{"compound": "surface obtained by adding 13.5 F atoms per nm² to pristine Si(100) with tilted dimers in p(2×2) order", "system": "one impact of a neutral 50 eV Ar atom, incident along the surface normal, impact point 0.1 Å from the centre of the widest gap among the topmost atoms, path 1.44 Å from F at 0.5 Å below the top and 0.89 Å from Si at 3.5 Å below the top, substrate at 0 K, depths relative to the highest host atom, positive downward", "method": "r²SCAN molecular dynamics", "remark": "one trajectory, not a mean", "kinetic energy of the projectile (at 515.3 fs) [eV]": 0.03}